DFT results

According to r2SCAN+rVV10, P4O7S (P-1, #2) has an elastic constant C11 of 20.6 GPa, an elastic constant C12 of 8.0 GPa, an elastic constant C13 of 7.1 GPa, an elastic constant C22 of 30.0 GPa, an elastic constant C23 of 8.1 GPa and an elastic constant C33 of 21.8 GPa.
At the DFT-r2SCAN level, CaZrNi2 (P4/mmm, #123) shows an Im ε_inter at ħω = 0.5 eV of 38, an Im ε_inter at ħω = 0.75 eV of 49, an Im ε_inter at ħω = 1 eV of 41, an Im ε_inter at ħω = 1.25 eV of 23, an Im ε_inter at ħω = 1.5 eV of 16 and an Im ε_inter at ħω = 2 eV of 15.
At the r2SCAN+U level, Cs3Tl2PuO6 (C2/m, #12) shows a distance between the nearest plutonium and oxygen atoms of 1.92 Å, a distance between the nearest thallium and oxygen atoms of 2.53 Å and a distance between the nearest cesium and oxygen atoms of 2.90 Å.
According to DFT-r2SCAN, Sn2B2O5 (P1, #1) has a modulus of rigidity (G) of 32.5 GPa, an elastic modulus (E) of 80.3 GPa, a Poisson ratio of 0.24, a mass density of 4.81 g/cm3, a bulk modulus under hydrostatic loading of 47.5 GPa and a universal anisotropy index A^U of 2.2.
According to DFT-r2SCAN, Ba4Hg3In (I4/mmm, #139) has an optical dielectric constant (real part, 633 nm) of -8.2 and an ε″(633 nm) of 12.
According to DFT-r2SCAN, La2Y3Pt2 (C2/m, #12) has a net spin magnetic moment including spin–orbit interaction of 1.20 μB per formula unit.
At the r2SCAN+rVV10 level, TlAuI2Cl2 (C2/c, #15) shows a Tl 6s electron count per atom (filled states) of 2.0, an occupied Tl 6s band center relative to the valence band maximum of -3.55 eV, a Tl 6p electron count per atom (filled states) of 0.8, an Au 5d electron count per atom (filled states) of 9.2, an occupied Au 5d band center relative to the valence band maximum of -4.18 eV and an I 5p electron count per atom (filled states) of 5.1.
At the DFT-r2SCAN level, NaCaPS4 (P21/m, #11) shows an effective hole mass parallel to b of 0.63 m_e, a hole mass m_h at 9 degrees from [10−1] of 3.1 m_e and a hole mass m_h at 21 degrees from [101] of 6.5 m_e.